Simulation summary

| Formula | Case | Functional | Remark | +1/-1 trap level above the Si0.75Ge0.25 valence band edge [eV] |
|---|---|---|---|---|
| Si dangling bond (backed by two Si and one O) with added S near the interface of SiO2 on Si0.75Ge0.25(001) strained to Si | 0.8 Å from interface 2 on the Si0.75Ge0.25 side | DFT (r2SCAN) | one site in one model; a lower structure may be missing; the passivant also bonds to other atoms; the same calculation in HSE06 missed its lab check | 0.17 |